Calculated properties

At the rev-vdW-DF2 level, the elementary step CH₃NCH* → CH₃NC* + H* on the Al-terminated (110) surface of γ-TiAl (remark: this method missed its lab check) shows a forward activation barrier from the adsorbed reactant of 0.25 eV.
According to r²SCAN ΔSCF on r²SCAN+rVV10 geometries, a C atom (in a molecule with no bond to the surface; bonded to 3 H and C; 3.2 Å above the adsorbate-free surface's top heavy atom; one of 2 alike) of intact adsorbed GaEt3 on a-SiO₂ with OH coverage of 4.1 nm⁻² (areal coverage of 0.69 per square nanometer) (remark: its lab check passed, but had no case like this; one small patch, and a learned potential made the glass; the surface is metastable, as it has a lower form) has a C 1s binding energy (referenced to the vacuum level of the adsorbate-free surface, calibrated to one measured line) of 289.28 eV.
According to PBEsol ΔSCF on r²SCAN geometries, a defect pair of Bi on a lattice site and Cl in an interstitial position in Si (charge 0, atom: Bi with 9 Si at 2.61 to 3.36 Å and 1 Cl at 2.71 Å, part of the defect) (remark: such values missed their lab check, which had only other elements; one k-point can split like atoms by about 0.3 eV; the frozen core may make Bi's shifts too large) has a Bi 4f core-level binding energy shift relative to substitutional Bi on the Si site in charge state +1 of -0.83 eV.
At the LAK on r²SCAN geometries level, an In atom (neighbours O at 2.10, 2.15, 2.18, 2.23, 2.24 and 2.34 Å; nearest metal Ga at 2.98 Å; 4.17 Å from the defect) at interstitial H (charge 0; as H on metal; nearest metals Zn at 1.7 Å, In at 1.9 Å, Ga at 2.8 Å, Zn at 2.8 Å and In at 2.9 Å) in amorphous InGaZnO₄ (remark: a learned potential made the glass; the structure isn't a minimum in HSE06; the isotropic part lacks core polarization; this form is never the stable one in HSE06) shows an isotropic hyperfine parameter a for In-115 of -40.5 MHz, a principal value of A(¹¹⁵In) with the smallest magnitude of -39.8 MHz, a middle eigenvalue of the In-115 hyperfine matrix (ordered by magnitude) of -40.3 MHz and a ¹¹⁵In A-tensor principal value (largest by absolute value) of -41.3 MHz.